First-principles data

Task: estimate the the study of a defect (r2SCAN, against HSE06's band edges) result for interstitial Mg in La4Bi2O9 in P1.
Answer: defect formation energy E_f (E_F at midgap, most favorable chemical potentials) 1.37 eV and formation energy of the interstitial with the Fermi level at midgap, referenced to the pure element -2.26 eV

Task: estimate the B3LYP result for ordered Ge0.0625Si0.9375S2 in I-4.
Answer: average volume per atom 24 Å³ per atom

Task: estimate the r2SCAN meta-GGA result for AgHgMg in I4mm.
Answer: mass density 9.66 g/cm^3, energy relative to competing phases -7 meV/atom, cohesive energy 1.85 eV/atom and density of states at the Fermi energy 0.26 per eV per atom

Task: estimate the r2SCAN+U result for F6K4Mn in R-3c.
Answer: mass density 2.89 g/cm^3 and energy relative to competing phases 8 meV/atom